Task: estimate the SevenNet-0 (machine-learned potential) result for Sc3IrO [R-3c].
Answer: atomic volume 15.4 Å³/atom